Calculated properties

With the study of a defect (r2SCAN, against HSE06's band edges, with one trapped carrier's self-interaction removed), we obtain for Ga on Sn's site in Lu2Sn2O7 [Fd-3m] a defect formation energy E_f (EF at midgap, most favorable chemical potentials) of 0.47 eV.

With r2SCAN, we obtain for MoSn15Ge31Si16As [P1] a modulus of elasticity in shear of 46 GPa and a Young's modulus of 113 GPa.

With r2SCAN, we obtain for Cs4NiPtAs4 [Amm2] a volumetric mass density of 5.39 g/cm³, an E_hull (compound itself excluded from the hull) of -2 meV atom⁻¹ and a cohesive energy per atom of 3.05 eV/atom.

Calculations on Ti2Mo2Al [R-3m] with r2SCAN yield a volumetric mass density of 6.61 g/cm³, a cohesive energy per atom of 5.02 eV/atom and a density of states at the Fermi energy of 0.937 per eV per atom.

With r2SCAN, we obtain for the molybdenum trioxide (100) surface [I23] an E_vac − E_VBM of 7.84 eV. In the lab, MoO3 (Pnma) shows an ionisation energy of 9.5 eV.

Calculations on N vacancy in Li2MgHf2N4 [R-3m] with the study of a defect (r2SCAN, against HSE06's band edges) yield a defect formation energy E_f (EF at midgap, most favorable chemical potentials) of 0.23 eV.

Calculations on PtCu2Be9 [P-4m2] with r2SCAN yield a ΔHf of -0.26 eV/atom.

Calculations on Th7Co4Ge2Si7 [P2_1/m] with r2SCAN yield a net magnetic moment μ of 0.00 μB/atom.

Calculations on the Ho3Pt2 (201) surface [P4/mbm] with r2SCAN yield a specific surface energy of 1.21 J m-2.

Calculations on CuNiVO4 [Cmcm] with r2SCAN+U yield a volumetric mass density of 5.24 g/cm³ and an E_hull (compound itself excluded from the hull) of 24 meV atom⁻¹.

With r2SCAN, we obtain for CsAuO2 [Cmcm] a net magnetic moment μ of 0.00 μB/atom.

With r2SCAN, we obtain for YIrSi [Pnma] a modulus of elasticity in shear of 80 GPa and a Young's modulus of 205 GPa.

Calculations on KLa2Au4 [I4/mmm] with r2SCAN yield a ΔHf of -0.71 eV/atom.

With r2SCAN, we obtain for BiNb2O6 [Pmc2_1] a volumetric mass density of 6.59 g/cm³, a cohesive energy per atom of 5.98 eV/atom and a density of states at the Fermi energy of 0.20 per eV per atom.

Calculations on La4O5Te [I-4] (gap: HSE06) with the Bethe-Salpeter equation (on r2SCAN's bands) yield a Bethe-Salpeter binding energy Eb of the first singlet exciton of 0.367 eV, a first bright exciton energy above S1 of 0.000 meV, an energy of the first non-dark singlet exciton relative to the lowest singlet of 0.000 meV, a total oscillator strength f_tot of the first bright exciton of 0.91 per nm³, a polarization-maximized oscillator strength of the lowest bright excitonic transition of 2.7 per nm³ and a singlet–triplet energy gap ΔEST of 40.3 meV.

With r2SCAN, we obtain for Zr7Ni4Pd21 [P6_3/mmc] a ΔHf of -0.69 eV/atom.

With r2SCANh, we obtain for Ag31(TeI)(SO4)8Te7 [P1] a net magnetic moment μ of 0.00 μB/atom.

With r2SCAN, we obtain for the (110) surface of BaSrMgWO6 [F-43m] a specific surface energy of 1.18 J m-2.

Calculations on the (11-21) surface of La3Mg3Ni2Zn [P-62m] (no spin) with r2SCAN yield a specific surface energy of 0.91 J m-2.

With HSE06, we obtain for La12BiNb3O28 [P1] an average volume per atom of 15.5 A^3/atom.

Calculations on LiCu3Si [Cmcm] with r2SCAN yield a modulus of elasticity in shear of 50 GPa and a Young's modulus of 133 GPa.

With r2SCAN+rVV10, we obtain for In3TeSe3 [R-3] a ΔHf of -0.50 eV/atom.

With r2SCAN+rVV10, we obtain for the BaLa3Ga4 (001) surface [P2_1/m] a specific surface energy of 0.45 J m-2.

With r2SCAN, we obtain for WPt7 [Fm-3m] a bulk modulus B of 286 GPa.